First-principles data

Crystal & Symmetry & System & Method & Result \\
\hline
MoAs (molybdenum monoarsenide) & #187 & -3% uniaxial strain along [0001], other dimensions held & rMS-RPBEl & in-plane ρλ product 13.37 10⁻¹⁶ Ω m²; ρλ along the c-axis 10.24 10⁻¹⁶ Ω m²; strain energy E$_{s}$ 20.07 meV/atom; axial stress under uniaxial loading (tensile positive) -13.65 GPa \\
BaPdP & #194 & - & DFT (PBEsol) & in-plane ρλ product 11.23 10⁻¹⁶ Ω m²; Poisson's ratio (Voigt–Reuss–Hill average) 0.325; v$_{L}$ (polycrystal) 4.244 km/s; transverse elastic wave velocity in the polycrystal 2.162 km/s; Debye temperature from elastic wave velocities 251.8 K \\
ScAuZn$_{2}$ & #139 & on the lattice of ScIrZn2 & DFT (r2SCAN) & in-plane ρλ product 15.21 10⁻¹⁶ Ω m²; ρλ along the c-axis 11.73 10⁻¹⁶ Ω m² \\
Hf$_{2}$AgCu & #123 & - & DFT (PBEsol) & in-plane ρλ product 5.829 10⁻¹⁶ Ω m²; ρλ along the c-axis 11.85 10⁻¹⁶ Ω m² \\
TaCu & P-6m2 & on the lattice of TaAl & r²SCAN+D3(BJ)-ATM & in-plane ρλ product 12.54 10⁻¹⁶ Ω m²; ρλ along the c-axis 11.75 10⁻¹⁶ Ω m² \\
MgPdZn2 & I4/mmm & - & r²SCAN-L & in-plane ρλ product 10.68 10⁻¹⁶ Ω m²; ρλ along the c-axis 17.06 10⁻¹⁶ Ω m² \\
CsCl-type ruthenium aluminide & - & -2.4% uniaxial strain along [001] & rev-vdW-DF2 & in-plane ρλ product 5.729 10⁻¹⁶ Ω m²; ρλ along the c-axis 5.237 10⁻¹⁶ Ω m²; strain energy E$_{s}$ 5.988 meV/atom; axial stress under uniaxial loading (tensile positive) -6.075 GPa \\
PtIr$_{2}$ & #164 & - & DFT (r2SCAN) & in-plane ρλ product 4.350 10⁻¹⁶ Ω m²; ρλ along the c-axis 5.142 10⁻¹⁶ Ω m² \\
ZrTiCu & P4/mmm & - & DFT (PBEsol) & in-plane ρλ product 15.16 10⁻¹⁶ Ω m²; ρλ along the c-axis 28.53 10⁻¹⁶ Ω m²; Poisson's ratio (Voigt–Reuss–Hill average) 0.319; v$_{L}$ (polycrystal) 5.388 km/s; transverse elastic wave velocity in the polycrystal 2.776 km/s; Debye temperature from elastic wave velocities 361.7 K \\
EuGe2-type barium disilicide & - & - & DFT (PBEsol) & in-plane ρλ product 18.26 10⁻¹⁶ Ω m²; ρλ along the c-axis 23.75 10⁻¹⁶ Ω m² \\
Pd$_{3}$AgCu$_{2}$ & #164 & - & DFT (PBEsol) & in-plane ρλ product 7.181 10⁻¹⁶ Ω m²; ρλ along the c-axis 13.01 10⁻¹⁶ Ω m²; Poisson's ratio (Voigt–Reuss–Hill average) 0.344; v$_{L}$ (polycrystal) 4.832 km/s; transverse elastic wave velocity in the polycrystal 2.355 km/s; Debye temperature from elastic wave velocities 327.6 K \\
LaPt2Al & R-3m & - & DFT (r2SCAN) & in-plane ρλ product 10.59 10⁻¹⁶ Ω m²; ρλ along the c-axis 14.81 10⁻¹⁶ Ω m² \\
TaNbMoRh & P4mm & - & DFT (r2SCAN) & in-plane ρλ product 9.098 10⁻¹⁶ Ω m²; ρλ along the c-axis 10.43 10⁻¹⁶ Ω m² \\
CaSc$_{3}$ & #187 & - & DFT (r2SCAN) & in-plane ρλ product 22.17 10⁻¹⁶ Ω m²; ρλ along the c-axis 34.50 10⁻¹⁶ Ω m² \\
YPtZnAl$_{2}$ & #107 & - & DFT (PBEsol) & in-plane ρλ product 10.47 10⁻¹⁶ Ω m²; ρλ along the c-axis 14.47 10⁻¹⁶ Ω m²; Poisson's ratio (Voigt–Reuss–Hill average) 0.338; v$_{L}$ (polycrystal) 4.628 km/s; transverse elastic wave velocity in the polycrystal 2.290 km/s; Debye temperature from elastic wave velocities 291.2 K \\
LaSn2 & P-3m1 & - & DFT (PBEsol) & in-plane ρλ product 11.90 10⁻¹⁶ Ω m²; ρλ along the c-axis 18.03 10⁻¹⁶ Ω m² \\
V$_{2}$Ru$_{3}$Zn & #123 & - & DFT (PBEsol) & in-plane ρλ product 10.96 10⁻¹⁶ Ω m²; ρλ along the c-axis 81.00 10⁻¹⁶ Ω m²; Poisson's ratio (Voigt–Reuss–Hill average) 0.302; v$_{L}$ (polycrystal) 6.320 km/s; transverse elastic wave velocity in the polycrystal 3.368 km/s; Debye temperature from elastic wave velocities 474.5 K \\
Sr$_{2}$AgAl & #123 & - & DFT (PBEsol) & in-plane ρλ product 15.36 10⁻¹⁶ Ω m²; ρλ along the c-axis 15.40 10⁻¹⁶ Ω m²; Poisson's ratio (Voigt–Reuss–Hill average) 0.278; v$_{L}$ (polycrystal) 3.528 km/s; transverse elastic wave velocity in the polycrystal 1.957 km/s; Debye temperature from elastic wave velocities 211.5 K \\
La2PtAg & P4/mmm & on the lattice of Y2PtAg & DFT (PBEsol) & in-plane ρλ product 7.146 10⁻¹⁶ Ω m²; ρλ along the c-axis 10.14 10⁻¹⁶ Ω m² \\
MgZrNi2 & P4/mmm & - & DFT (r2SCAN) & in-plane ρλ product 9.508 10⁻¹⁶ Ω m²; ρλ along the c-axis 7.805 10⁻¹⁶ Ω m² \\
IrRh$_{2}$Pt & #119 & - & DFT (r2SCAN) & in-plane ρλ product 4.155 10⁻¹⁶ Ω m² \\
AgAl2RuTi2 & P-6m2 & - & DFT (PBEsol) & in-plane ρλ product 16.32 10⁻¹⁶ Ω m²; ρλ along the c-axis 10.73 10⁻¹⁶ Ω m²; Poisson's ratio (Voigt–Reuss–Hill average) 0.356; v$_{L}$ (polycrystal) 5.675 km/s; transverse elastic wave velocity in the polycrystal 2.686 km/s; Debye temperature from elastic wave velocities 363.5 K \\
SrLa & #187 & - & DFT (r2SCAN) & in-plane ρλ product 29.00 10⁻¹⁶ Ω m²; ρλ along the c-axis 12.55 10⁻¹⁶ Ω m² \\
MgScPt & #107 & on the lattice of MgScNi & optPBE-vdW & in-plane ρλ product 13.27 10⁻¹⁶ Ω m²; ρλ along the c-axis 9.556 10⁻¹⁶ Ω m² \\
Sc$_{2}$Ag$_{2}$C & #166 & - & DFT (PBEsol) & in-plane ρλ product 14.46 10⁻¹⁶ Ω m²; ρλ along the c-axis 38.60 10⁻¹⁶ Ω m²; Poisson's ratio (Voigt–Reuss–Hill average) 0.322; v$_{L}$ (polycrystal) 4.827 km/s; transverse elastic wave velocity in the polycrystal 2.472 km/s; Debye temperature from elastic wave velocities 322.3 K \\
MgTi$_{2}$Zn & #99 & on the lattice of MgSc2Zn & DFT (r2SCAN) & in-plane ρλ product 18.11 10⁻¹⁶ Ω m²; ρλ along the c-axis 13.95 10⁻¹⁶ Ω m² \\
Mo$_{2}$Co & #140 & - & DFT (PBEsol) & in-plane ρλ product 9.615 10⁻¹⁶ Ω m²; ρλ along the c-axis 6.753 10⁻¹⁶ Ω m²; Poisson's ratio (Voigt–Reuss–Hill average) 0.317; v$_{L}$ (polycrystal) 6.598 km/s; transverse elastic wave velocity in the polycrystal 3.418 km/s; Debye temperature from elastic wave velocities 477.1 K \\
BaGaGe & #187 & on the lattice of BaAuGe & DFT (PBEsol) & in-plane ρλ product 14.07 10⁻¹⁶ Ω m²; ρλ along the c-axis 42.10 10⁻¹⁶ Ω m² \\
Zr$_{2}$AgAl & #139 & on the lattice of Zr2ZnAl & DFT (PBEsol) & in-plane ρλ product 7.871 10⁻¹⁶ Ω m² \\
Hf$_{3}$CN$_{2}$ & #139 & - & DFT (PBEsol) & in-plane ρλ product 8.443 10⁻¹⁶ Ω m²; ρλ along the c-axis 16.93 10⁻¹⁶ Ω m²; Poisson's ratio (Voigt–Reuss–Hill average) 0.217; v$_{L}$ (polycrystal) 6.201 km/s; transverse elastic wave velocity in the polycrystal 3.728 km/s; Debye temperature from elastic wave velocities 540.9 K \\
MgHfPd2 & P4/mmm & - & DFT (r2SCAN) & in-plane ρλ product 10.24 10⁻¹⁶ Ω m²; ρλ along the c-axis 7.870 10⁻¹⁶ Ω m² \\
MgSc2Zr & P4/mmm & - & DFT (r2SCAN) & in-plane ρλ product 14.26 10⁻¹⁶ Ω m²; ρλ along the c-axis 56.71 10⁻¹⁶ Ω m² \\